Computed values

DFT (PBEsol) gives the band of the antisymmetric C-H stretch of CH3 bonded to C (2 modes per cell) at the reacting site after the step O-H* + Ru(EtCp)(dmpd) → O-Ru(EtCp)* + Hdmpd (dmpd = 2,4-dimethylpentadienyl) on α-cristobalite SiO2(101) with 4.9 single silanols per nm² (1.6 nm² cell) (remark: such values missed their lab check in r2SCAN+rVV10; the product may have lower forms) an intensity-weighted mean harmonic frequency of 3034 cm-1.
DFT (PBEsol) gives the Σ5 (310)[001] symmetric tilt grain boundary in CsCl-type RhAl (remark: not checked against measurements) a W_sep (work of separation) of 3.72 J/m^2.
transition-state theory on HSE06-D3(BJ)//r2SCAN+rVV10 predicts that the reaction O-H* + ZrCl4 → O-ZrCl3* + HCl (first ligand exchange) on amorphous HfO2 with 6.7 OH groups per square nanometer (in-plane supercell area 1.19 nm²) (remark: r2SCAN+rVV10 missed its lab check on barriers; one patch of a glass that a learned potential made; the saddle may be that of another motion) has a log10 of the rate constant in s⁻¹ from the adsorbed state at 100 °C of -2.2, a log10 of the rate constant in s⁻¹ from the adsorbed state at 200 °C of 1.2, a log10 of the rate constant in s⁻¹ from the adsorbed state at 300 °C of 3.4 and a log10 of the rate constant in s⁻¹ from the adsorbed state at 400 °C of 5.0.
r2SCAN meta-GGA gives C migration by the interstitial mechanism in CoAl [Pm-3m] (at the highest saddle for diffusion in three dimensions, C next to 4 Co and 2 Al) (remark: run without spin, though r2SCAN would give the crystal moments) a lower vibrational energy ħω of C perpendicular to the migration path (host atoms fixed) of 89 meV and a higher vibrational energy ħω of C perpendicular to the migration path (host atoms fixed) of 100 meV.
HSE06 hybrid DFT predicts that Si-site Cu in 4H-silicon carbide (4H polytype, charge 0, spin 3/2, on the hexagonal site of Si, about C3v symmetry, nucleus: Cu with 4 C at 2.01 to 2.02 Å, part of the defect and with the most spin) (remark: transition-metal guests' couplings missed their lab check; the orbital term is left out, and may be large) has an axial hyperfine parameter b of copper-63 (A∥ = a_iso + 2b) of 0.24 MHz.
a collision-limit estimate on ωB97M(2)//PBE0-D3(BJ) predicts that the gas-phase reaction WOCl4(NH2Me) → WOCl4 + MeNH2 (remark: not checked against measurements) has a maximum possible log10 k∞ at 200 °C, k∞ in s⁻¹ of 5.8, a maximum possible log10 k∞ at 300 °C, k∞ in s⁻¹ of 7.9 and a maximum possible log10 k∞ at 400 °C, k∞ in s⁻¹ of 9.4.
CCSD(T)//ωB97X-D3(BJ) gives gaseous SnCl2(CO) (name: carbonyldichlorotin) (remark: not checked against measurements) an ionization energy without geometry relaxation of 9.94 eV, an adiabatic ionization potential of 9.50 eV, a VEA of 0.76 eV, an adiabatic electron affinity for forming the anion as weakly bound fragments of 1.53 eV and a vertical detachment energy of the anion (weakly bound fragments) of 1.79 eV.
DFT (PBEsol) predicts that wurtzite AlN co-doped with Zn (33.3% of cation sites) and Ta (16.7% of cation sites) (zero stress, one Al24Zn16Ta8N48 special quasirandom structure (SQS)) (remark: functionals disagree widely) has a static dielectric tensor component ε11 = ε22 at constant strain (3 ∥ c) of 11.20 and a κ33 (static, fixed strain) of 20.88.
RPBE//rev-vdW-DF2 gives the reaction CH3CH2OH* → CH3CH2O* + H* on W(110) (remark: not checked against measurements) a ΔE of reaction with adsorbates at infinite separation of -1.25 eV.
r2SCAN+rVV10//rev-vdW-DF2 gives PF* → F* + P* on the Si-terminated PtSi(011) surface (b < a < c setting) (remark: not checked against measurements) a ΔE of reaction with adsorbates at infinite separation of -1.45 eV.
ωB97M-V//ωB97X-D3(BJ) gives gaseous GeH3(SMe) (name: (methanethiolato)germane) a S 3p contribution to the orbital from which the electron is removed in vertical ionisation of 87 %, a H 1s contribution to the orbital from which the electron is removed in vertical ionisation of 12 % and a root-mean-square radius of the orbital emptied on vertical ionisation of 1.6 angstrom.
r2SCAN+rVV10 predicts that the reaction Ru(tmm)(CO)3 → C7H5O3Ru* + H* (by C-H scission; Ru(tmm)(CO)3 = tricarbonyl(trimethylenemethane)ruthenium) at a full inhibitor layer of pivalic acid (bound by tBuCOOH → C5H9O2* + ½ H2; 3.8 per nm²) on clean (0001) surface of ruthenium (in-plane cell area 1.57 nm²) (remark: not checked against measurements; the inhibitors move aside, over an unknown barrier) has an energy of the adsorbed products relative to the separated reactants of -0.15 eV.
transition-state theory on RPBE predicts that a single Cu adatom on the Co(0001) surface whose outermost layer is one-quarter Mn (remark: not checked against measurements; the added element's arrangement is assumed) has a surface-diffusion hop rate per path, lowest-barrier direction, 25 °C of 3.8e+06 s⁻¹, a surface-diffusion hop rate per path, lowest-barrier direction, 100 °C of 5.3e+07 s⁻¹, a surface-diffusion hop rate per path, lowest-barrier direction, 250 °C of 1.1e+09 s⁻¹ and a surface-diffusion hop rate per path, lowest-barrier direction, 400 °C of 5.6e+09 s⁻¹.
r2SCAN meta-GGA predicts that an O atom (bonded to 1 In and 3 Zn; 3.90 Å from the defect) at interstitial H (charge -1; as a hydroxyl; nearest metals Ga at 2.4 Å, Zn at 2.6 Å, In at 2.7 Å, In at 2.7 Å and Zn at 3.0 Å) in amorphous indium gallium zinc oxide with an atomic ratio of In:Ga:Zn = 1:3:6 (remark: such values missed their lab check; a learned potential made the glass; metals trap two of the electrons, and in HSE06 such forms are almost never as stable as charge +1) has a nuclear quadrupole coupling constant C_Q of ¹⁷O of 1.37 MHz and an asymmetry parameter η of the electric field gradient tensor of 0.78.
r2SCAN+rVV10 gives Sn on N's site in free-standing monolayer h-BN (remark: depends on the cell's size; a lower bound, as the guest's own compounds aren't counted; not checked against measurements) an E_f(q = 0), B-rich, μ_Sn = μ(α-Sn) of 5.91 eV and an E_f(q = 0), N-rich, μ_Sn = μ(α-Sn) of 8.59 eV.
scalar-relativistic CCSD(T) gives an isolated system of one neutral carbon atom and one neutral chlorine atom (energies in the center-of-mass system, collision at zero impact parameter, lowest state found) (remark: not checked against measurements) a distance of closest approach at 1000 eV of 0.308 angstrom and a distance of closest approach at 3000 eV of 0.1786 angstrom.
RPBE//r2SCAN+rVV10 predicts that the reaction Si2H6(g) → SiH3* + SiH3* (dissociative adsorption; the two halves go to the two atoms of one dimer) at whichever two nearby dimer atoms give the lowest path (bare Si and bare Si) on clean Ge(001)-2×1, with its top layer of Si (2.56 nm² cell) (remark: not checked against measurements) has an adsorption energy before reaction, E(adsorbed) − E(separated) of 0.19 eV and an E_rxn (product vs. separated reactants) of -1.75 eV.
optB88-vdW//rev-vdW-DF2 gives the reaction Ti(N(CH3)2)2(NH2)Cl2* → Ti(N(CH3)2)2(NH)Cl2* + H* on N/Ti-terminated TiN(100) (remark: the same calculation in rev-vdW-DF2 missed its lab check) a forward activation barrier from the adsorbed reactant of 1.22 eV.
DFT (PBEsol) gives wurtzite Al0.75Sc0.25N with substitutional Zn (2.08% of cations) and substitutional O (2.08% of anions) (zero stress, one Al35Sc12ZnN47O special quasirandom structure (SQS)) a static dielectric tensor component ε11 = ε22 at constant strain (3 ∥ c) of 9.67 and a κ33 (static, fixed strain) of 12.75.
DFT-LDA predicts that SrHfO3 (perovskite) (coherently strained (110) film, biaxial ε∥ = 0%, P-1 symmetry) (remark: not checked against measurements) has an E(strained) − E(stress-free) of 0.6 meV per formula unit and a mean in-plane stress σ∥ (tension positive) of -0.1 GPa.
PBEsol ΔSCF on r2SCAN+rVV10 geometries gives a surface Mo atom (bonded to 2 O and 10 Mo, and to O of the adsorbate; 1.1 Å below the adsorbate-free surface's top heavy atom) beside reacted HCOOH (split into CHO2 (on Mo) and H (on O)) on Mo(110), with half a layer of O in threefold hollows (2×1) (coverage 0.89 per nm²) (remark: other products may be lower) a Mo 3d5/2 core-level binding energy relative to EF (calibrated against one experimental peak) of 228.28 eV and a Mo 3d5/2 core-level shift with respect to the substrate line of 0.38 eV.
HSE06 on r2SCAN+rVV10 geometries gives (Mg, V) co-doped layered hexagonal AlN with 4.17% Mg and 2.08% V on the cation sites, layers held flat (zero stress, one Al45Mg2VN48 special quasirandom structure (SQS)) (remark: not checked against measurements) a ΔEv relative to wurtzite (anion alignment) of 1.01 eV and a conduction-band offset relative to the wurtzite phase, aligned at the anions of -0.17 eV.
binary-encounter-Bethe (BEB) theory on Hartree-Fock orbitals with an ωB97M-V threshold predicts that gaseous TeF6 (name: tellurium hexafluoride) (remark: not checked against measurements; its ionization threshold is unsure) has a maximum total EI cross section of 8.42 Å² and an electron ionization (EI) cross-section peak energy of 126 eV.
r2SCAN+rVV10 with HSE06 band edges gives an interstitial Al atom in trigonal tellurium (dopant-favourable growth limit, μ_Al − μ_Al(elemental) = -1.34 eV) (remark: an unsure finite-size correction; a lower state may be missing; not converged with the cell's size; not checked against measurements) an energy of formation for net charge -3 with the electron chemical potential at the VBM of 4.46 eV.
r2SCAN+rVV10 predicts that Si substituting for Co at the coincidence interface of B20 CoSi(001) with two sheets of graphene (substituting on the most open Co site, one antisite atom per 0.77 nm², matched at 4:15 surface cells, rotated by 15°, graphene strained by 0.8% and -3%) (remark: not checked against measurements; an idealized interface, with no sites tried inside the graphene; may not be fully relaxed; the host has moments that may be an artifact; the interface was relaxed in a higher electronic state) has a solute binding energy relative to a substitutional site in bulk CoSi, negative if bound of -2.32 eV.
DFT (PBEsol) gives wurtzite AlN co-doped with Zn (6.25% of cation sites) and Mo (2.08% of cation sites) (cell relaxed to zero stress, single Al44Zn3MoN48 SQS, all units switched together via the layered hexagonal phase) (remark: not checked against measurements) a ΔEsw (switching barrier) of 176.4 meV per formula unit, an end-point energy difference of the switching path (final minus initial) at fixed dopant arrangement of -5.1 meV per formula unit and a c-axis spontaneous polarization, half the polarization change on switching of 132.2 μC cm⁻².
DFT (PBEsol) gives Zr–Al vacancy pair in hexagonal Al3Zr4 [P6/mmm, No. 191] (remark: the same calculation in r2SCAN missed its lab check on diffusion in compounds) an in-plane migration energy Em (⊥ c) of 1.43 eV, a Q⊥c (formation plus migration), stoichiometric crystal at 300 °C of 5.57 eV and an activation energy for basal migration, measured from the lowest-lying metastable configuration on the path of 1.34 eV.
transition-state theory on PBEsol gives a single W adatom at an A step (with a square microfacet) of Pt(111) (remark: the same calculation in r2SCAN+rVV10 missed its lab check on barriers; the adatom is metastable, as it's lower once it enters or rearranges the surface) an intralayer hop rate per path on the terrace, 25 °C of 7.6e+08 s⁻¹, an intralayer hop rate per path on the terrace, 100 °C of 4.3e+09 s⁻¹, an intralayer hop rate per path on the terrace, 250 °C of 3e+10 s⁻¹ and an intralayer hop rate per path on the terrace, 400 °C of 9.1e+10 s⁻¹.
PBE0-D3(BJ)//ωB97X-D3(BJ) predicts that the gas-phase DEA reaction InH2F + e⁻ → InH2⁻ + F (remark: not checked against measurements) has a thermochemical reaction threshold ΔE(0 K) of 3.62 eV.
rev-vdW-DF2 gives SiH4 adsorbed on the (010) surface of ScSi with mixed Sc/Si termination (lattice parameters c < a < b) (remark: this method missed its lab check) an energy of adsorption (negative = exothermic) of -1.08 eV.
harmonic transition-state theory on RPBE//rev-vdW-DF2 gives Al–CH3CH(CH2)CH3 bond cleavage in Al(CH3CH(CH2)CH3)2Cl* giving Al(CH3CH(CH2)CH3)Cl* + CH3CH(CH2)CH3* on the Al termination of Al3Ta(110) (remark: a pose with a barely broken bond is lower) a log10 kf(200 °C) in s⁻¹ of 11.8, a log10 kf(300 °C) in s⁻¹ of 12.0 and a log10 kf(400 °C) in s⁻¹ of 12.0.
PBEsol (partly with r2SCAN force constants) + T-matrix and Boltzmann transport gives O-site Br in periclase (magnesium oxide) (BTE-RTA, T = 300 K, q = +1, n_def = 1e20 cm⁻³, carrier-phonon scattering not included) (remark: the same calculation in r2SCAN missed its lab check on dopants that give free carriers; the defect's scattering is probably a little low) a phonon frequency at 50% cumulative lattice thermal conductivity of 5.7 THz and a MFP at the 50% point of the phonon thermal conductivity accumulation function of 27 nm.